Simulation summary

m-ZrO2 (001) slab in vacuum (P21/c, 7 cation layers), no adsorbates by HSE06 on r2SCAN+rVV10 geometries (remark: not checked against measurements; the k-mesh can miss a band edge) => ionisation potential averaged over the two faces 8.02 eV, mean of the top- and bottom-surface EAs 3.00 eV, computed bandgap (counting any surface states) 5.0 eV
unsupported (100) nanosheet comprising 8 cationic layers of t-HfO2 (P42/nmc), Miller indices referred to a 3.6 × 3.6 × 5.2 Å cell, 3 HCl adsorbed per 37 Å² surface cell on each side by one-shot HSE06 on r2SCAN+rVV10 orbitals and geometries (remark: not checked against measurements; some molecules are loosely bound and turn easily; sensitive to the arrangement of H; the k-mesh can miss a band edge) => ionisation potential averaged over the two faces 8.46 eV, mean of the top- and bottom-surface EAs 3.02 eV, computed bandgap (counting any surface states) 5.4 eV
unsupported (100) nanosheet comprising 8 cationic layers of t-Hf0.5Zr0.5O2 (P42/nmc), 2 H2O adsorbed on each side of the slab per 37 Å² cell, Hf and Zr on alternating planes, indexed to a 3.6 × 3.6 × 5.2 Å bulk cell by r2SCAN+rVV10 (remark: not checked against measurements; sensitive to the arrangement of H; the k-mesh can miss a band edge) => ionisation potential averaged over the two faces 5.51 eV, mean of the top- and bottom-surface EAs 0.86 eV, computed bandgap (counting any surface states) 4.7 eV
unsupported (101) nanosheet comprising 6 cationic layers of t-HfO2 (P42/nmc), indexed with a = 3.6 Å, b = 3.6 Å, c = 5.2 Å, no adsorbates, La-doped in the first cation layer, 2 La on Hf sites and 1 O vacancy per 45 Å² cell by r2SCAN+rVV10 (remark: not checked against measurements; the doped film is only metastable; the k-mesh can miss a band edge) => vacuum level on the side nearer the dopants minus the valence band edge energy 6.64 eV, ionisation energy of the far face 7.16 eV, E_vac − E_CBM at the surface near the dopants 2.08 eV, electron affinity of the far surface 2.60 eV, computed bandgap (counting any surface states) 4.6 eV
theta-Al2O3 (001) slab model (space group C2/m, 6 cation layers, no substrate), indexed on a 11.8 × 2.9 × 5.6 Å cell, 2×1 cell, with 1 × (3 O replaced by 2 N) on each face per 34 Å² cell by r2SCAN+rVV10 (remark: the same calculation in HSE06 missed its lab check; the k-mesh can miss a band edge) => ionisation potential from the bulk valence band maximum averaged over the two faces 7.79 eV